We ran PET-OMat-S (machine-learned potential) on MnNiAs [Pmm2] and found that its atomic volume is 13.3 Å³/atom. We ran DFT (PBEsol) on sodium silver chloride (NaAgCl<sub>2</sub>) [P4/mmm, no. 123] (superlattice period 1 + 1) and found that its hole conductivity effective mass (directional harmonic mean) is 0.649 m0, its Hill-averaged shear modulus G<sub>H</sub> is 12.96 GPa, its Hill-averaged Young's modulus is 35.13 GPa, its Hill-averaged Poisson ratio is 0.355, its longitudinal wave velocity of the polycrystalline aggregate is 3.790 km/s and its aggregate shear-wave velocity V<sub>S</sub> is 1.795 km/s. We ran HSEsol on a sheet of bismuth telluride (Bi<sub>2</sub>Te<sub>3</sub>) (bilayer, one layer rotated by 180°, Te directly above Te) and found that its calculated min. direct gap is 1.298 eV. When a sheet of ZrSeTe (bilayer, 0° twist, Te atop Se) is calculated with DFT (PBE) (remark: doubtful: the smearing may have much effect on the result), the ionization potential is 5.27 eV. When a sheet of InGaSe2 is calculated with PBE+D3(BJ), the formation enthalpy is -0.44 eV/atom. We ran r2SCAN+rVV10 on a sheet of InSe (two layers, turned 180°, Se over In) and found that its interlayer binding energy E<sub>b</sub> of the two sheets is 0.234 J m⁻². We ran DFT (PBEsol) on Zr2PdPtSi4 [Pm] (2 + 2 superlattice) and found that its formation enthalpy is -0.77 eV/atom. When SnPbSSe [P3m1, no. 156] (superlattice period 1 + 1) is calculated with PET-MAD-S 1.6 (machine-learned potential), the Hill-averaged shear modulus G<sub>H</sub> is 15.78 GPa, the Hill-averaged Young's modulus is 38.84 GPa, the single-crystal elastic constant C11 is 56.85 GPa, the single-crystal elastic constant C12 is 22.48 GPa, the single-crystal elastic constant C13 is 14.43 GPa and the single-crystal elastic constant C33 is 23.98 GPa.